First-principles data

1. ZrMoCN (space group R3m, no. 160): DFT (r2SCAN) formation energy -0.87 eV per atom
2. Ca2Ag (space group P-62m): DFT (r2SCAN) formation energy -0.22 eV per atom
3. Cs₂SrCdSb₂ (space group P4̄m2, no. 115): PET-OMAD-S (machine-learned potential) formation energy -0.63 eV per atom
4. H4GeNCl3 (space group R3): r²SCAN+D3(BJ) formation energy -0.78 eV per atom
5. Mg2AuGaSe4 (space group I-42m): PET-MAD-S 1.6 (machine-learned potential) formation energy -0.91 eV per atom
6. BaSr2Zn3O6 (space group C2): hybrid DFT (HSE06) formation energy -2.13 eV per atom
7. Pb₄MgS₂Se₃ (space group R3̄m, no. 166): r²SCAN+SOC formation energy -0.72 eV per atom
8. Nb₂RuIrO₈ (space group Imm2, no. 44): TM formation energy -1.88 eV per atom
9. Pt2AuAl (space group P4/mmm): RPA@r²SCAN (remark: doubtful: it includes the strain energy of another functional's geometry) formation energy -0.63 eV per atom
10. Rh₇Ni₅ (space group Pmm2, no. 25): DFT (r2SCAN) (remark: doubtful: it includes the strain energy of another functional's geometry) formation energy 0.05 eV per atom
11. Pt₂Cu₄Al₉ (space group P3̄m1, no. 164): DFT (LDA) (remark: doubtful: it includes the strain energy of another functional's geometry) formation energy -0.47 eV per atom
12. Hf6Ga2Ge (space group P4/mmm): DFT (PBEsol) formation energy 0.10 eV per atom
13. Aurivillius-phase BBN: rev-vdW-DF2 formation energy -2.49 eV per atom
14. Mg₂Hf₇O₁₆ (space group R3̄, no. 148): DFT (PBEsol) formation energy -3.45 eV per atom
15. Cu₂In₃Sb₂ (space group C2/m, no. 12): DFT (r2SCAN) formation energy 0.08 eV per atom
16. ordered Cu₂SnSe₀.₅S₀.₅Te₂ (space group Cm, no. 8): DFT (r2SCAN) formation energy -0.23 eV per atom